1. CuInP2Se6 monolayer isostructural with monolayer CuInP2S6, at +2% biaxial strain, in a form with the mobile ion in the middle plane, moved towards the other metal, on the polar form's lattice: DFT-PBEsol (remark: not checked against measurements) E − E_polar 64.82 meV per 10-atom cell